First-principles data

- orthorhombic Rh₂Si (Pnma), cleavage on the (001) plane, isostructural with Co₂Si, b axis shortest and c longest, split between layers 0.80 Å apart to give two rhodium-terminated surfaces: r2SCAN (remark: r2SCAN probably overstates the clean faces' magnetism) traction (at a rigid opening of 0.15 Å) 17.5 GPa, traction (at a rigid opening of 0.3 Å) 25.7 GPa, traction (at a rigid opening of 0.45 Å) 28.7 GPa, traction (at a rigid opening of 0.52 Å) 29.0 GPa, traction (at a rigid opening of 0.6 Å) 28.7 GPa, traction (at a rigid opening of 0.8 Å) 26.9 GPa
- tetragonal silica (P4₂/mnm), cleavage on the (001) plane, rutile-type, interlayer spacing 1.33 Å at the cleavage plane, Si and O in the top layer of each surface: r2SCAN traction (at a rigid opening of 1.4 Å) 29.4 GPa, traction (at a rigid opening of 1.9 Å) 12.9 GPa, traction (at a rigid opening of 2.6 Å) 4.03 GPa, traction (at a rigid opening of 3.6 Å) 0.78 GPa
- hexagonal ruthenium (P6₃/mmc), cleavage through a sheet of Ir on Ru sites in the (0001) plane, Ir coverage 3.95 atoms nm⁻² or 1 per 4 primitive 1×1 cells, no net cell charge, cleavage through a 2.13 Å interlayer gap: r2SCAN traction (at a rigid opening of 0.25 Å) 32.8 GPa, traction (at a rigid opening of 0.45 Å) 39.0 GPa, traction (at a rigid opening of 0.51 Å) 39.2 GPa, traction (at a rigid opening of 0.65 Å) 38.3 GPa, traction (at a rigid opening of 0.9 Å) 33.6 GPa, traction (at a rigid opening of 1.4 Å) 21.0 GPa
- tetragonal molybdenum disilicide (I4/mmm), cleavage through a sheet of Zr on Mo sites in the (001) plane, C11b structure, 2.44 Zr per nm² or 1 per 4 primitive cells of the plane, charge-neutral cell, cleaved between atomic planes 1.33 Å apart, Si-terminated on both sides: r2SCAN traction (at a rigid opening of 2.2 Å) 4.85 GPa
- cubic lead (Fm-3m), cleavage on the (110) plane, cut across the 1.77 Å interlayer gap: r2SCAN traction (at a rigid opening of 1.4 Å) 3.46 GPa, traction (at a rigid opening of 1.9 Å) 2.47 GPa, traction (at a rigid opening of 2.6 Å) 1.34 GPa, traction (at a rigid opening of 3.6 Å) 0.46 GPa